Task: estimate the PBEsol result for a neutral F vacancy (site 3 of 3) in RbKAl2F8 in Cmmm (24-atom cell).
Answer: mean outward shift of the defect site's first shell of neighbours -0.031 Å and largest shift of a host atom 0.067 Å

Task: estimate the PBE result for NiCuAl₂ in P4/mmm, no. 123.
Answer: energy of formation -0.4 eV per atom

Task: estimate the PBE result for a (11-20)-oriented surface of AuAg in P-6m2, no. 187 (8.8 Å film).
Answer: work function 4.6 eV

Q: What does MACE-MPA-0 (machine-learned potential) give for Ni₃Cd₂Sn₂ in C2/m, no. 12 (remark: without LO-TO splitting)?
A: The top optical phonon is 220 cm⁻¹.

Q: What does PBEsol give for Ag₂In₅ in C2/m, no. 12?
A: The density of states within about 0.2 eV of the Fermi level is 0.390 states/eV per atom, the shear modulus (Hill average) is 5.03 GPa, the Young's modulus (Hill average) is 14.64 GPa, the Poisson's ratio (Hill average) is 0.455, the longitudinal speed of sound in a polycrystal is 2.696 km/s and the transverse speed of sound in a polycrystal is 0.771 km/s.

Task: estimate the PBE result for Co₂PBr in P-6m2, no. 187.
Answer: mean Fermi velocity 2.070 10⁵ m/s

Q: What does LDA give for Sc2Bi2As3I3 in C2/m?
A: The calculated band gap is 0.0 eV.

Task: estimate the SevenNet-0 (machine-learned potential) result for a silicon-for-phosphorus substitution (next to 1 Ga and 3 In) in In₃Ga₃P₂As₄ in Pm, no. 6 (1 in 4).
Answer: substitution energy 1.1 eV